S in place of an interfacial Al atom in the NiAl(110)/Ru(0001) coincidence cell, energetically most stable site, one solute per 0.93 nm², matched 8:15 in surface cells, 30° rotated, Ru at -0.2% and -2.2% strain; r2SCAN (remark: an idealized interface, with no sites tried inside the Ru); shortest S–Ni interatomic distance involving the solute: 2.22 angstrom; shortest S–Ru interatomic distance involving the solute: 2.34 angstrom; shortest S–Al interatomic distance involving the solute: 2.65 angstrom; Bader charge on the S solute atom: -0.74 e; Voronoi cell volume of the S solute: 11.8 Å^3